Compound & Space group & System & Functional & Remark & Result \\
\hline
nitrogen atom adsorbed on the (111) surface of platinum & - & weakest-bound N at 10.6 atoms/nm² (5/cell), most stable site, others still adsorbed & rev-vdW-DF2 & metastable, as a structure with two adatoms bonded lies lower & max. host atom displacement (combined effect of all N in the cell) 0.48 Å; lattice distortion energy of the host per cell, induced by all N atoms together 0.60 eV \\
wurtzite AlN & P63mc & Be on Al's site next to Ti on Al's site, charge -1, spin 1/2, about Cs symmetry, nucleus: Be with 4 N at 1.81 to 1.88 Å, part of the defect, 2.86 Å from the atom with the most spin & HSE06 & - & ⁹Be Fermi contact parameter 0.28 MHz; ⁹Be dipolar HFC constant A$_{dip}$ (A∥ = A$_{iso}$ + 2A_dip) -0.44 MHz; ⁹Be nuclear quadrupolar coupling constant C$_Q$ -0.27 MHz; EFG asymmetry (V$_{xx}$ − V$_{yy}$)/V$_{zz}$ 0.54; integrated spin magnetization in the atom's Voronoi volume 0.002 electrons \\
bare Pd(111) slab & - & Ti atom (in C6H18N3Ti; bonded to 3 N, and to 3 Pd of the surface) of the adsorbed product of the step Ti(NMe2)4 → Ti(NMe2)3* + NMe2*, surface coverage 0.95 nm⁻² & PBEsol ΔSCF on r2SCAN+rVV10 geometries & not checked against measurements; the product may have lower forms; less sure for a transition metal in a compound & core-level Ti 2p3/2 binding-energy shift (relative to Ti bonded to 4 N in gaseous Ti(NMe2)4, after adding the adsorbate-free surface's work function) 0.00 eV \\
amorphous In-Zn oxide (In:Zn = 1:5) & - & In atom (bonded to 5 O; to 6 O without the defect; 2.49 Å from the defect) at an O vacancy (charge +2; the missing O was bonded to 2 In and 2 Zn; nearest metals In at 2.4 Å, In at 2.5 Å, Zn at 2.6 Å, Zn at 2.6 Å and Zn at 3.4 Å) & LAK on r2SCAN geometries & such values missed their lab check, which had only other elements; a learned potential made the glass & ¹¹⁵In quadrupole coupling C_Q (eQV_zz/h) -247 MHz \\
conversion of Al(N(CH3)2)3* and RuCl2(CO)3* into Al(N(CH3)2)3Cl* and RuCl(CO)3* on aluminum/ruthenium-terminated RuAl(110) & - & - & RPBE//rev-vdW-DF2 & the saddle is only one stage's, and another may be higher; a much lower path may exist; DFT didn't follow the whole path & E$_{TS}$ − E$_{IS}$, with the reactants adsorbed separately as the initial state 2.98 eV \\
InAlP$_2$:Be (P-4m2, 12.5% of In sites, [Be] = 1.4×10²¹ cm⁻³) & - & chemically ordered alloy, periodic neutral impurities, r2SCAN lattice of the undoped host & r2SCAN & not checked against measurements & average linear lattice strain if the cell were allowed to relax -0.961 %; c-axis lattice strain upon cell relaxation -0.754 %; basal-plane strain upon cell relaxation -1.064 %; (Δa/a)/N$_{dopant}$ -7.06 Å³; calculated change in E$_g$ due only to the lattice strain from the dopants -0.061 eV \\
tantalum(III) nitride & P$\bar{6}$m2, no. 187 & cleavage along a (10$\bar{1}$0) plane doped with Pd at Ta sites, WC prototype, Pd coverage 2.95 nm⁻², i.e. 1 Pd per 4 primitive in-plane cells, charge-neutral supercell, cut through an interplanar gap of 1.70 Å, one face N-terminated and the other Ta-terminated & r2SCAN & not checked against measurements; r2SCAN probably overstates the clean faces' magnetism; the clean faces are a reconstruction, which may need heat to form & change in relaxed cleavage energy per palladium atom (energy of segregation from the crystal to the cleaved surface, negative means embrittlement) -0.80 eV; relative change in relaxed W$_{sep}$ vs. the pure crystal -9.1 %; relaxed work of separation W$_{sep}$ (both surfaces combined) 3.79 J/m² \\
surface reaction SiH$_2$Cl$_2$* → SiH$_2$Cl* + Cl* over Si-terminated NbSi$_2$(10$\bar{1}$2) with a preadsorbed Cl density of 9.1 per nm² & - & supercell area of 1.53 nm² & harmonic transition-state theory on RPBE//rev-vdW-DF2 & the surface itself rearranges; the layer rearranges into a higher form than its reference, and a lower one may exist; an adsorbed state may be short-lived; the layer has a lower arrangement that the search missed; counts from the reactant's rearranged layer; the top may be too high, as its layer is in a higher form than the reactant's; the search may have missed a lower arrangement of the layer; may include a further rebuilding of the surface; only an estimate, as no saddle converged & log10 of the site-normalized backward rate constant in s⁻¹ at unit coverages, 300 °C -7.1 \\
freestanding (101)-oriented Hf$_{0.5}$Zr$_{0.5}$O$_2$ thin film 8 cation layers thick, cut from the ferroelectric orthorhombic Pca2_1 phase & - & polar axis [001], Hf planes alternating with Zr planes, adsorbed Cl⁻ (positive face) and H⁺ (negative face), each at a coverage of 1 per 37 Å² & r2SCAN+rVV10 & not checked against measurements; the bare film is only metastable & HCl uptake energy of the bare film, normalised to the number of charge pairs placed on its faces (negative if favourable) -3.844 eV \\
a-InGaZnO$_4$ terminated by OH at an areal density of 6.9 nm⁻² & - & band of the antisymmetric deformation of CH3 bonded to C (6 modes per cell) at the reacting site before the step O-H* + O-SiH2(NHtBu)* → (O)2SiH2* + tBuNH2 (earlier: SiH2(NHtBu)2 binds at O-H and loses NHtBu as tBuNH2), 1.2 nm² surface cell & PBEsol & not checked against measurements; one small patch, and a learned potential made the glass; rough, from few k-points & infrared intensity per cell, sum of the two in-plane polarizations 14 km/mol \\
the reaction Ir(CH2CHCH2)3* → Ir(CH2CHCH2)2(CH2CHCH)* + H* on Ir(111) & - & - & harmonic transition-state theory on optB88-vdW//rev-vdW-DF2 & the same calculation in rev-vdW-DF2 missed its lab check on barriers & log10 of the forward rate constant in s⁻¹ at 200 °C 9.9; log10 of the forward rate constant in s⁻¹ at 300 °C 10.4; log10 of the forward rate constant in s⁻¹ at 400 °C 10.7; log10 of the site-normalized backward rate constant in s⁻¹ at unit coverages, 300 °C -11.3 \\
bare Rh(111) slab & - & C atom (in CH2; bonded to 2 H, and to 3 Rh of the surface) of the adsorbed product of the step Me* → CH2* + H* (earlier: Me is adsorbed alone), surface coverage 1.01 nm⁻² & RPBE ΔSCF on r2SCAN+rVV10 geometries & not checked against measurements; the product may have lower forms & XPS chemical shift of C 1s vs. C bonded to 4 H in CH$_4$(g) (adsorbate-free surface work function added) -2.15 eV \\